{"formula": "ThPo₂", "sg": "P3̄m1, #164", "xc": "r²SCAN+rVV10", "energy separation between the two highest valence bands [eV]": 0.13}
{"formula": "Ba6SrZr(BO3)6", "sg": "R-3", "xc": "r²SCAN", "energy separation between the two highest valence bands [eV]": 0.00}
{"formula": "Na2InAlF6", "sg": "R3", "xc": "r²SCAN", "energy separation between the two highest valence bands [eV]": 2.60}
{"formula": "Cs3RbAu6S5", "sg": "P31m", "xc": "r²SCAN+rVV10", "energy separation between the two highest valence bands [eV]": 0.00}
{"formula": "La₂AlN₃", "sg": "C2/c, #15", "xc": "r²SCAN", "energy separation between the two highest valence bands [eV]": 0.01}
{"formula": "CdAlBO₄", "sg": "I4̄, #82", "xc": "r²SCAN", "energy separation between the two highest valence bands [eV]": 0.09}
{"formula": "Na₂HgThS₄", "sg": "P2/m, #10", "xc": "r²SCAN", "energy separation between the two highest valence bands [eV]": 0.55}
{"formula": "α-Si₃N₄", "xc": "r²SCAN", "energy separation between the two highest valence bands [eV]": 0.29}
{"formula": "SrTa₂O₆", "sg": "P4/mmm, #123", "xc": "r²SCAN", "energy separation between the two highest valence bands [eV]": 0.00}
{"formula": "C₁₀H₂₂Cl₄N₂Pd", "sg": "P2₁/c, #14", "xc": "r²SCAN+rVV10", "energy separation between the two highest valence bands [eV]": 0.00}
{"formula": "Cs₂DyCl₅", "sg": "Pnma, #62", "xc": "r²SCAN+rVV10", "energy separation between the two highest valence bands [eV]": 0.00}
{"formula": "CaBiTaO₆", "sg": "P3̄1c, #163", "xc": "r²SCAN", "energy separation between the two highest valence bands [eV]": 0.00}